Simulation summary

According to r2SCAN+rVV10, CoCu2GeAs3 in C2/m has a calculated E_gap of 0.00 eV.
At the HSE06 hybrid DFT level, Y2BeAl2O7 in P-421m shows a calculated E_gap of 5.90 eV.
According to r2SCAN+rVV10, CoRu2S6 in P-3 has a calculated E_gap of 0.00 eV.
According to HSE06 hybrid DFT, BaV3NS4 in Pmmn has a calculated E_gap of 0.62 eV.
According to r2SCAN meta-GGA, MoFe2B4 in Immm has a calculated E_gap of 0.00 eV.
According to r2SCAN+rVV10, LiBiO2(OH)2 in P21/c has a calculated E_gap of 1.34 eV.
Experimentally, VS4 (C2/c) has a band gap of 1.0 eV (approximate). According to r2SCAN+rVV10, patronite VS4 has a calculated E_gap of 1.37 eV.
According to HSE06 hybrid DFT, ScBN2 in I-42d has a calculated E_gap of 2.33 eV.